Calculated properties

Formula & Space group & Theory & Volume [Å³ per atom] \\
\hline
Li2InGaS4 & I-4 & DFT (r2SCAN) & 21.5 \\